Calculated properties

At the ωB97M-V/SMD//B3LYP-D4 level, the third TS of the aqueous In(OH)2(H2O)-PH2 + HF reaction (In-P bond-breaking pathway, cluster model of InP) (1 further explicit water, etchant at 1 mol/L, a path on which the metal first binds the new group; at this point: In-P breaks) shows a WBI of the In–P bond to the leaving group of 0.12, a partial charge on the central In from IAO population analysis of 1.59 e and a partial charge on the leaving phosphorus from intrinsic atomic orbital analysis of 0.08 e. According to ωB97M-V/SMD//B3LYP-D4, the first transition state in the aqueous cleavage of the In-P bond of In(OH)2(H2O)-PH2 (a cluster model of InP) by HCl (3 further explicit waters, etchant at 1 mol/L, its parts already together, a path on which the metal first binds the new group; at this point: In-Cl forms and In-O breaks) has a WBI of the In–P bond to the leaving group of 0.91, a partial charge on the central In from IAO population analysis of 1.25 e, a partial charge on the leaving phosphorus from intrinsic atomic orbital analysis of -0.25 e and a Wiberg bond index of the forming In–Cl bond of 0.22.